We ran r²SCAN on triclinic TaV3Mo6 in P-1 and found that its states at the Fermi level per eV per atom of its element (Ta 5d) is 0.46, its states at the Fermi level per eV per atom of its element (V 3d) is 0.75 and its states at the Fermi level per eV per atom of its element (Mo 4d) is 0.38.

When Cr2CoIr in P4/mmm is calculated with r2SCAN with spin–orbit coupling, the magnetic anisotropy constant is 2.20 MJ/m³, the magnetic anisotropy energy is 0.23 meV per magnetic atom, the magnetic anisotropy field is 24 T, the magnetic hardness parameter is 7.08, the bound on the energy product is 11 kJ/m³ and the spin magnetisation is 0.23 T.